Computed values

According to harmonic transition-state theory on RPBE//rev-vdW-DF2, the reaction Sc(MeCp)* → Sc(cyclo[C(CH2)CHCHCHCH])* + H* on Sc/Si-terminated ScSi(010) (axes c < a < b) (remark: the barrier may be too low, as DFT didn't follow the whole path) has a log10(kf/s⁻¹) at 200 °C of 6.9, a log10(kf/s⁻¹) at 300 °C of 7.8, a log10(kf/s⁻¹) at 400 °C of 8.5 and a log10 of the reverse reaction rate per site in s⁻¹ at unit coverages and 300 °C of 5.2.
According to rev-vdW-DF2, cyclo[CH2CH2CH2CH2CH2] adsorbed on Si-terminated Mo5Si3(110) has a ΔZPE of adsorption of 0 eV, a net Bader charge of the adsorbate of -0.07 e, a change in work function due to adsorption of one adsorbate per 1.01 nm² of -0.18 eV and an upper end of the adsorbate's harmonic vibrational spectrum of 2993 cm⁻¹.
At the LAK on r2SCAN geometries level, an O atom (bonded to 2 In and 2 Zn; to 2 In and 1 Zn without the defect; 2.94 Å from the defect) at interstitial H (charge -1; as H on metal; nearest metals Zn at 1.6 Å, Zn at 1.8 Å, Zn at 2.9 Å, In at 2.9 Å and In at 3.1 Å) in In-Zn-O in the amorphous phase (In:Zn at. ratio 2:1) (remark: such values missed their lab check; a learned potential made the glass; usually not the lowest form at this charge) shows a ¹⁷O quadrupolar coupling constant C_Q of 3.27 MHz.
According to ωB97M-V/SMD//B3LYP-D4, HF attack on cluster-modeled low-k organosilicate (Si(CH₃)F₂-OSiH₃) in water with Si-O bond rupture (explicit solvation by 3 further H2O, 1 mol dm⁻³ etchant, by an associative mechanism) (remark: this method missed its lab check) has a product-complex free energy at 25 °C, referenced to the free reactants of 32.0 kJ mol⁻¹.